Computed values

CaWO4 (space group I41/a), Rh substituting for W, 25% Rh by WC -> total spin moment per cell 1 μB, largest local magnetic moment (spin contribution) 0.385 μB
RbInW2O8 (space group P-3m1), V substituting for W, 1 in 6 by BEEF-vdW -> total spin moment per cell 1 μB, largest local magnetic moment (spin contribution) 0.414 μB
monoclinic tungsten trioxide (space group P21/c, monoclinic), W-site Ga (site 1 of 2), 1/8 substitution by PBEsol (remark: doubtful) -> total spin moment per cell 3 μB
La2OSe2 (space group Ibam, orthorhombic), Se-site Sb, 1/12 substitution by PBEsol+D3(BJ) -> total spin moment per cell 1 μB, largest local magnetic moment (spin contribution) 0.473 μB
SiC2N4 (space group Pn-3m), Be substituting for C, 1 in 16 by PBEsol+SOC -> total spin moment per cell 2 μB, largest local magnetic moment (spin contribution) 0.548 μB, magnitude of the largest atomic orbital magnetic moment 0.000 μB
barium pyrovanadate (space group C2/m, monoclinic), Ba-site Y, 25% Y doping by LDA+U -> total spin moment per cell 1 μB, largest local magnetic moment (spin contribution) 0.318 μB
Cs2PbCl2At2 (space group I4/mmm), neutral Cl vacancy, 35-atom cell by LDA -> total spin moment per cell 1 μB, largest local magnetic moment (spin contribution) 0.421 μB
Li4OBr2 (space group I4/mmm, tetragonal), Li-site Pt (10-fold site), 1/36 substitution by rMS-RPBEl -> total spin moment per cell 1 μB, largest local magnetic moment (spin contribution) 0.592 μB
silica (space group Im-3m, cubic), Si-site Ag, 1/8 substitution by optPBE-vdW -> total spin moment per cell 1 μB, largest local magnetic moment (spin contribution) 0.316 μB
SrV3O7 (space group Pmmn), Nb substituting for V (9-fold site), 1 in 12 by vdW-DF -> total spin moment per cell 12 μB, largest local magnetic moment (spin contribution) 1.034 μB
kotoite-type Mn3B2O6, O-site F (site 2 of 2), 1/24 substitution by PBEsol (remark: not the ground state) -> total spin moment per cell 59.07 μB, largest local magnetic moment (spin contribution) 4.292 μB
double perovskite Sr2AlTaO6 (space group Fm-3m), Sn substituting for Ta, 1 in 4 by PBEsol (remark: doubtful) -> total spin moment per cell 0.289 μB, largest local magnetic moment (spin contribution) 0.025 μB
β-tellurium trioxide, Te-site Sn, 1/8 substitution by rev-vdW-DF2 -> total spin moment per cell 1.999 μB, largest local magnetic moment (spin contribution) 0.154 μB
InGaNAs (space group Pmc21, orthorhombic), N-site Si, 1/8 substitution by r2SCAN+D4 -> total spin moment per cell 0.944 μB, largest local magnetic moment (spin contribution) 0.171 μB
InGaAl2O6 (space group R3m), Pb substituting for In, 1 in 4 by r2SCAN+rVV10 (remark: doubtful: the moment doesn't fit the electron count, so bands are partly filled on this k-mesh) -> total spin moment per cell 0.874 μB, largest local magnetic moment (spin contribution) 0.173 μB
pyrochlore indium disilicate, Si-site Cd, 1/8 substitution by r2SCAN+rVV10 -> total spin moment per cell 2 μB, largest local magnetic moment (spin contribution) 0.217 μB
KAgC2 (space group P4/mmm, tetragonal), neutral Ag vacancy, 32-atom supercell by r2SCAN+D3(BJ) -> total spin moment per cell 1 μB, largest local magnetic moment (spin contribution) 0.152 μB
double perovskite strontium aluminum niobate, Nb-site Ga, 1/4 substitution by LDA (remark: doubtful: the moment doesn't fit the electron count, so bands are partly filled on this k-mesh) -> total spin moment per cell 1.203 μB, largest local magnetic moment (spin contribution) 0.070 μB
BeCN2 (space group I-42d, tetragonal), Be-site B, 1/12 substitution by r2SCAN -> total spin moment per cell 1 μB, largest local magnetic moment (spin contribution) 0.075 μB
Sr3SiO5 (space group P4/ncc), Ag substituting for Sr (6-fold site), 1 in 12 by r2SCAN -> total spin moment per cell 1 μB, largest local magnetic moment (spin contribution) 0.358 μB
MnAlF5 (space group Cmcm), Si substituting for Al, 1 in 6 by r2SCAN (remark: doubtful: the moment doesn't fit the electron count, so bands are partly filled on this k-mesh) -> total spin moment per cell 29.11 μB, largest local magnetic moment (spin contribution) 4.253 μB
Ga2Al4AsSb5 (space group C2, monoclinic), neutral Sb vacancy (site 1 of 5), 36-atom supercell by PBEsol (remark: doubtful: the moment doesn't fit the electron count, so bands are partly filled on this k-mesh) -> total spin moment per cell 0.822 μB, largest local magnetic moment (spin contribution) 0.077 μB
CaF2 (space group Fm-3m), O substituting for F, 12.5% O by PBEsol -> total spin moment per cell 1 μB, largest local magnetic moment (spin contribution) 0.820 μB
V2CdBr6, vanadium-site Ti in a sheet, 1/10 substitution by PBEsol -> total spin moment per cell 29 μB, largest local magnetic moment (spin contribution) 2.622 μB
Y2Ni2O7 (space group Fd-3m, cubic), O-site N (next to 2 Ni), 1/28 substitution by r2SCAN+rVV10 -> total spin moment per cell 1 μB, largest local magnetic moment (spin contribution) 0.748 μB
K2Li2PbO4 (space group C2/m, monoclinic), neutral K vacancy, 27-atom supercell by HLE17 -> total spin moment per cell 1 μB, largest local magnetic moment (spin contribution) 0.573 μB
cadmium stannate (space group Pbam, orthorhombic), Sn-site Ca, 1/4 substitution by vdW-DF-cx -> total spin moment per cell 0.001 μB, largest local magnetic moment (spin contribution) 0.000 μB
ordered Ba1.5Ca0.5GeO4 (space group P-3m1, trigonal), O-site H (2-fold site), 1/16 substitution by r2SCAN -> total spin moment per cell 1 μB, largest local magnetic moment (spin contribution) 0.237 μB
In6GaPAs6 (space group P1), neutral In vacancy (site 4 of 6), 42-atom cell by LDA -> total spin moment per cell 1.063 μB, largest local magnetic moment (spin contribution) 0.537 μB
ZnSiO3 (space group Ibam), Co substituting for Zn, 1 in 8 by PBEsol -> total spin moment per cell 3 μB, largest local magnetic moment (spin contribution) 2.436 μB
PtPdF5 (space group C2/c, monoclinic), Pt-site Ir, 1/4 substitution by r2SCAN+rVV10 (remark: doubtful) -> total spin moment per cell 0.823 μB
Ba3Sc4O9 (space group R-3m, rhombohedral), Ba-site Rb (9-fold site), 8.33% Rb doping by r2SCAN+D3(BJ)-ATM (remark: doubtful: the moment doesn't fit the electron count, so bands are partly filled on this k-mesh) -> total spin moment per cell 0.851 μB, largest local magnetic moment (spin contribution) 0.051 μB